First-principles data

With r²SCAN, we obtain for diffusion of the pair of substitutional Sn and a vacancy on Al sites along the (112)[1-10] symmetric tilt grain boundary in θ-CuAl2 (remark: not checked against measurements) a defect formation energy at the boundary minus that of the same defect in bulk CuAl₂ of -1.16 eV.

With GGA-PBEsol, we obtain for diffusion of the interstitial H along the coincidence interface of Al-terminated θ-CuAl2(001) with O-terminated α-quartz SiO2(0001) (matched at 3:5 surface cells, rotated by 15°, SiO2 strained by 3.5% and -0.4%) (remark: the same calculation in r2SCAN missed its lab check; an idealized interface) a defect formation energy at the boundary minus that of the same defect in bulk CuAl₂ of -0.68 eV.